DFT results

At the rev-vdW-DF2 level, the band of the bend of CH bonded to two C and Hf (the 6th highest in wavenumber of 6 such; 3 modes per cell) at the reacting site after the step O-H* + (O)2Hf(C5H5)(NMe2)* → (O)3Hf(C5H5)* + HNMe2 (earlier: HfCp(NMe2)3 binds at O-H and loses NMe2 as HNMe2, then the grafted group loses NMe2 as HNMe2 to another O-H) on a-SiO2 surface at a coverage of 4.1 OH/nm² (computational cell 1.5 nm² in area) (remark: such values missed their lab check in r2SCAN+rVV10; one small patch, and a learned potential made the glass; the product may have lower forms) shows an intensity-weighted average harmonic wavenumber of 809 cm^-1.